Computed values

Task: estimate the LDA result for a sheet of WSe2 (two layers, parallel, Se over a hollow) (remark: doubtful).
Answer: electron affinity (EA) 3.86 eV

Task: estimate the LDA result for a freestanding sheet of molybdenum ditelluride (two layers, turned 180°, Te over a hollow).
Answer: electron affinity (EA) 4.08 eV

Q: What does HSE06@PBE give for a freestanding sheet of WSeTe (two layers, parallel, Te over Se) (remark: doubtful)?
A: The electron affinity (EA) is 4.11 eV.

Q: What does PBE+D3(BJ) give for a freestanding sheet of platinum diselenide (two layers, parallel, Se over Pt)?
A: The electron affinity (EA) is 4.51 eV.

Q: What does PBE+D3(BJ) give for a freestanding sheet of PtSeTe (two layers, turned 180°, Te over Se) (remark: doubtful)?
A: The electron affinity (EA) is 5.08 eV.

Task: estimate the PBE+D3(BJ) result for a freestanding sheet of tungsten disulphide (two layers, turned 180°, S over S).
Answer: electron affinity (EA) 3.85 eV

Task: estimate the r²SCAN+rVV10 result for a sheet of BiSbSe3 (two layers, parallel, Se over a deeper Se) (remark: doubtful).
Answer: electron affinity (EA) 4.93 eV

Q: What does PBE0@PBE give for a freestanding sheet of Bi2Se2Te (two layers, turned 180°, Se over Bi)?
A: The electron affinity (EA) is 4.29 eV.

Task: estimate the HSEsol result for a sheet of CoBr2 (remark: doubtful: the run may have ended in a false, metastable or unconverged electronic or spin state).
Answer: electron affinity (EA) 4.04 eV

Task: estimate the r²SCAN result for a freestanding sheet of GeBi2Te4 (two layers, turned 180°, Te over Bi) (remark: doubtful).
Answer: electron affinity (EA) 4.14 eV

Q: What does LDA give for a freestanding sheet of ordered In0.5Ga0.5Se0.5Te0.5 (two layers, parallel, Te over In) (remark: doubtful)?
A: The electron affinity (EA) is 4.75 eV.

Q: What does PBE+D3(BJ) give for a sheet of In2SeS (two layers, parallel, Se over a hollow) (remark: doubtful)?
A: The electron affinity (EA) is 4.86 eV.

Task: estimate the HSEsol result for a freestanding sheet of lead(II) iodide.
Answer: electron affinity (EA) 3.77 eV